Calculated properties

crystal	symmetry	functional	result
PScSiTi	Pmmn	DFT (r2SCAN)	G-modulus 73 GPa; modulus of elasticity in tension 182 GPa
Fe2Na3O7P	P1	DFT-PBE	largest local moment 3.23 Bohr magnetons; μ0M 0.00 T; E(lowest non-FM order) − E(FM) -568 meV per magnetic atom